At the r²SCAN+U level, orthorhombic Na2InCrF8 (space group Cmmm, No. 65) shows a volume of 13 Å³ per atom.